With r2SCANh, we obtain for CaSeO$_3$ (space group P2$_1$/c) (+0.75% equibiaxial strain in (010)) a theoretical band gap of 5.55 eV.

With r2SCAN+rVV10, we obtain for C$_4$H$_{12}$P$_{10}$S$_8$ (space group P-1) (P = 2 GPa) a hole mass (harmonic mean over directions) of 0.671 m_e.

With LDA, we obtain for C$_5$H$_3$Cl$_2$HgI$_2$Bi (space group C2/c) a volume of 20.1 Å³/atom.

Calculations on SO$_3$ (space group P2$_1$/c) (shear strain of +6.75% between the [001] and [010] directions) with r2SCAN+D4 yield a hole mass (harmonic mean over directions) of 3.705 m_e and a median energy of the optical transitions of 11.61 eV.